appearance of Cl⁺ from gaseous VCl3(SH) under electron impact (co-products: VCl2(SH) + 2 e⁻); CCSD(T)//ωB97X-D3(BJ) (remark: not checked against measurements; some of this molecule's thresholds have a large triples correction); thermodynamic threshold energy at 0 K: 16.29 eV
gas-phase ion-pair formation e⁻ + SiMe2(iBu) → SiMe2⁻ + iBu⁺ (rearranged) + e⁻; CCSD(T)//ωB97X-D3(BJ) (remark: not checked against measurements); thermodynamic threshold energy at 0 K: 8.69 eV